First-principles data

| Formula | System | Method | Remark | Result |
|---|---|---|---|---|
| Si(100)-(2×1), with one F on each dimer atom | etch step (*Si)GeF3 + *Si-F → *Si + *Si + GeF4(g) (GeF4 leaving, with a neighbour's F; once the site has reacted with 2 F2; Ge in place of the reacting Si atom), 1.18 nm² cell | RPBE//r2SCAN+rVV10 | r2SCAN+rVV10 missed its lab check on barriers | activation barrier 1.94 eV; transition-state energy relative to the adsorbed products 0.68 eV; overall barrier including desorption (largest rise from any state to a later one) 1.94 eV |
| (101)-oriented α-cristobalite SiO2 with 4.9 single surface silanol groups per square nanometer | etch step (*O)SiF3 + HBr(g) → *OH + SiBrF3(g) (HBr breaking the last Si-O back bond; once the site has reacted with 2 HF), supercell cross-section 1.63 nm² | r2SCAN+rVV10 | this method missed its lab check on barriers; a higher saddle may lie on the way; the saddle covers only a later part of the step | activation barrier with respect to the path's initial configuration 1.33 eV; energy of the transition state with respect to the infinitely separated reactants 0.91 eV; overall energy barrier (largest increase from any state to a subsequent one, including desorption) 1.33 eV |